According to r²SCAN, the point defect Bi_Te (site 2 of 3) in Se1 Te2 Zn3 [Pmm2] (1 out of 8) has a substitution energy of 2.06 eV. At the HSE level, beta-LiPb shows a density of states within about 0.4 eV of the Fermi level of 0.310 states/eV per atom. At the PET-MAD-S 1.6 (machine-learned potential) level, Hf7TiZn2Ge2C4 [Cm] (close pair) shows an interaction energy of the pair (negative for attraction) of -0.077 eV. At the MACE-MPA-0 (machine-learned potential) level, Cd4HgO5 [C2/m] shows a volume of 13.9 Å³/atom. At the GGA-PBEsol level, the point defect Vac_Hf^{×} (site 1 of 2) in Hf1 N3 Nb1 Ta1 [P3m1] (48-atom host supercell, chemical potentials taken from the elemental phases) shows a defect formation energy of 1.85 eV. According to r2SCAN+rVV10+SOC, a neutral Al-on-Ti antisite (next to 3 Al, 3 Ni, 5 Ru and 3 Ti) in Ti2Ru2NiAl [P3m1] (36-atom cell) has a density of states within about 0.4 eV of the Fermi level of 0.646 states/eV per atom. At the r²SCAN level, the (10-10) facet of Ag6 Sn1 Sr2 [P-3m1] (d_slab = 10.3 Å) shows a density of states within about 0.2 eV of the Fermi level of 0.423 states/eV per atom. At the r²SCAN level, Al1 Bi1 S2 [P2/c] shows a density of states within about 0.2 eV of the Fermi level of 0.095 states/eV per atom. At the GGA-PBEsol level, Fe1 Ga1 V2 [Ama2] shows a density of states within about 0.2 eV of the Fermi level of 0.631 states/eV per atom, a shear modulus (Hill average) of 107.5 GPa, a Young's modulus (Hill average) of 275.8 GPa, a Poisson's ratio (Hill average) of 0.283, a longitudinal speed of sound in a polycrystal of 6.763 km/s and a transverse speed of sound in a polycrystal of 3.721 km/s. According to PET-MAD-S 1.6 (machine-learned potential), the (100) facet of Ag1 Au1 Ge2 La1 [I-4m2] (d_slab = 4.4 Å) has a surface energy of 1.04 J/m2. At the HSE level, ordered In0.25Ga0.75P [Pm-3m] (remark: doubtful: the cell and its end members may not have kept one structure) shows an energy of mixing from InP and GaP in the Fm-3m structure of 44.01 meV/atom. According to PET-OMat-S (machine-learned potential), the (001) facet of Cu1 Ni1 [C2/m] (d_slab = 8.5 Å) has a surface energy of 1.96 J/m2. According to HSE, the (010) surface of AgCoF4 [Cmmm] (3.6 Å film) (remark: not the ground state) has a mean distance to the nearest neighbour of 1.997 Å, a distance between the film's outermost nuclei of 2.428 Å and a shortest distance between two atoms of 1.880 Å. According to LDA, Ni2 Pd4 Pt3 [Fmm2] has a density of states within about 0.4 eV of the Fermi level of 1.596 states/eV per atom, a spin polarisation near the Fermi level of -24.64 % and a largest spin moment on one atom of 0.766 μB. At the LDA level, the point defect He_i^{×} in Ca5 Ge3 [I4/mcm] (cell size N_atoms = 32) (remark: doubtful: the average over energy may be far from the value at the Fermi level itself, and can even change the other way) shows a density of states within about 0.4 eV of the Fermi level of 0.469 states/eV per atom. According to rVV10, the point defect Pb_Ti in 1T-titanium diselenide (1 out of 9) has a density of states within about 0.4 eV of the Fermi level of 0.407 states/eV per atom.